Simulation summary

With DFT-PBEsol, we obtain for the band of the antisymmetric Si-C stretch of CH3 bonded to Si (mixed with the rock of CH3 bonded to Si; 2 modes per cell) at the reacting site after the step SiMe3(NMe2) → SiMe3* + NMe2* on bare hexagonal La2O3(0001) (in-plane cell area of 1.2 nm²) (remark: the product may have lower forms) an average interatomic distance in the bonds that stretch of 1.876 Å.
With DFT-PBEsol, we obtain for the band of the Ga-C stretch of CH3 bonded to Ga and Mo (one mode per cell) at the reacting site after the step GaMe3 → GaMe2* + Me* on bare Mo(110) (1.1 nm² cell) (remark: the product may have lower forms) an average interatomic distance in the bonds that stretch of 2.062 Å.
With r²SCAN+rVV10, we obtain for the band of the Si-N stretch of NH2 bonded to Si (3 modes per cell) at the reacting site after the step N-H* + HfBr4 → N-HfBr3* + HBr on β-Si3N4(0001) with 6.0 NH2 and 6.0 NH per nm² (1.5 nm² cell) (remark: the product may have lower forms) an average interatomic distance in the bonds that stretch of 1.725 Å and a Cartesian force constant of the bonded pair projected onto the bond axis of 20.4 eV/Å².
With DFT-PBEsol, we obtain for the band of the O-H stretch of hydrogen-bonded OH bonded to Al and In (one mode per cell) at the reacting site before the step O-H* + O-AlCl2* → (O)2AlCl* + HCl (earlier: AlCl3 monomer binds at O-H and loses Cl as HCl) on InGaZnO4 (amorphous, surface OH: 6.9 nm⁻²) (in-plane cell area of 1.2 nm²) (remark: one small patch, and a learned potential made the glass; other bonds also changed, which the equation doesn't show) an average interatomic distance in the bonds that stretch of 1.031 Å.
Calculations on the band of the symmetric Ru-C stretch of CH bonded to two C and Ru (one mode per cell) at the reacting site before the step O-Ru(C5H5)* + HCOOH → O-Ru(O2CH)* + CpH (earlier: RuCp2 binds at O-H and loses Cp as CpH) on SiO2(101) (α-cristobalite, 4.9 single silanols/nm²) (in-plane cell area of 1.6 nm²) with rev-vdW-DF2 yield an average interatomic distance in the bonds that stretch of 2.126 Å.
Calculations on the band of the Hf-O stretch of OH bonded to two Hf (mixed with the bend of OH bonded to two Hf; the higher in wavenumber of 2 such; one mode per cell) at the reacting site after the step O-H* + HfBr4 → O-HfBr3* + HBr on hydroxylated monoclinic HfO2(-111), with 2.3 terminal OH and 2.3 bridging OH per nm² (1.3 nm² cell) with r²SCAN+rVV10 (remark: the product may have lower forms) yield an average interatomic distance in the bonds that stretch of 2.048 Å and a Cartesian force constant of the bonded pair projected onto the bond axis of 11.5 eV/Å².
With rev-vdW-DF2, we obtain for the band of the antisymmetric N-C stretch of CH3 bonded to N (mixed with the rock of CH3 bonded to N; the 2nd highest in wavenumber of 3 such; one mode per cell) at the reacting site after the step Ti(NMe2)4 → Ti(NMe2)3* + NMe2* on adsorbate-free Ru(0001) (in-plane cell area of 1.0 nm²) (remark: the product may have lower forms) an average interatomic distance in the bonds that stretch of 1.469 Å.
Calculations on the band of the symmetric N-C stretch of CH3 bonded to N (mixed with the bend of OH bonded to two Al; rock of CH3 bonded to N; one mode per cell) at the reacting site before the step O-H* + O-SiMe2(NMe2)* → (O)2SiMe2* + HNMe2 (earlier: SiMe2(NMe2)2 binds at O-H and loses NMe2 as HNMe2) on hydroxylated α-Al2O3(0001) surface with 15.3 bridging OH groups per nm² (in-plane cell area of 1.4 nm²) with DFT-PBEsol yield an average interatomic distance in the bonds that stretch of 1.453 Å.
With r²SCAN+rVV10, we obtain for the band of the Ir-C stretch of CH3 bonded to Al and Ir (one mode per cell) at the reacting site before the step Cl* + AlMe2* → AlMe2Cl (earlier: AlMe2Cl monomer dissociates at its bond to Cl) on bare Ir(111) (1.0 nm² cell) an average interatomic distance in the bonds that stretch of 2.169 Å and a Cartesian force constant of the bonded pair projected onto the bond axis of 6.0 eV/Å².
With r²SCAN+rVV10, we obtain for the band of the symmetric Si-C stretch of CH3 bonded to Si (mixed with the symmetric Si-O stretch of O bonded to two Si; one mode per cell) at the reacting site after the step O-H* + SiMe3(NMe2) → O-SiMe3* + HNMe2 on Si(100)-(2×1) with coadsorbed OH and H (one pair per dimer, all OH along one edge of the dimer row) (in-plane cell area of 1.2 nm²) (remark: the product may have lower forms) an average interatomic distance in the bonds that stretch of 1.860 Å, a Cartesian force constant of the bonded pair projected onto the bond axis of 15.3 eV/Å² and a relative contribution of the named vibration to the band of 61 %.
With rev-vdW-DF2, we obtain for the band of the Al-N stretch of NH2 bonded to Al (the higher in wavenumber of 2 such; one mode per cell) at the reacting site before the step N-H* + HfCl4 → N-HfCl3* + HCl on NH2/H-terminated AlN(10-10) (one NH2 on each surface Al, one H on each surface N) (in-plane cell area of 0.9 nm²) an average interatomic distance in the bonds that stretch of 1.844 Å.
With r²SCAN+rVV10, we obtain for the band of the C-C stretch of CH bonded to two C and Co (mixed with the bend of CH bonded to two C and Co; the higher in wavenumber of 2 such; 2 modes per cell) at the reacting site after the step CoCp(CO)2 → Co(C5H5)(CO)* + CO* on adsorbate-free Rh(111) (in-plane cell area of 1.0 nm²) (remark: the product may have lower forms) an average interatomic distance in the bonds that stretch of 1.426 Å, a Cartesian force constant of the bonded pair projected onto the bond axis of 27.7 eV/Å² and a relative contribution of the named vibration to the band of 77 %.
Calculations on the band of the Ga-O stretch of OH bonded to Ga (4 modes per cell) at the reacting site before the step O-H* + SiMe3(NMe2) → O-SiMe3* + HNMe2 on OH/H-terminated GaAs(110) (one OH on each surface Ga, one H on each surface As) (in-plane cell area of 1.4 nm²) with r²SCAN+rVV10 yield an average interatomic distance in the bonds that stretch of 1.823 Å and a Cartesian force constant of the bonded pair projected onto the bond axis of 17.1 eV/Å².